low-density a-InGaZnO4 (ρ = 5.53 g/cm³), O atom (bonded to 2 In, 1 Ga and 1 Zn; 3.09 Å from the defect) at an O vacancy with one H 2.7 Å away (charge -1; as H on metal; the missing O was bonded to 2 In and 1 Zn; the metals nearest to the vacant site are Zn at 1.7 Å, In at 1.7 Å, In at 2.3 Å, Zn at 3.2 Å and In at 3.3 Å) by HSE06 on r2SCAN geometries (remark: such values missed their lab check; a learned potential made the glass; metals trap two of the electrons, and in HSE06 such forms are almost never as stable as charge +1) → nuclear quadrupole coupling constant C_Q of ¹⁷O -3.37 MHz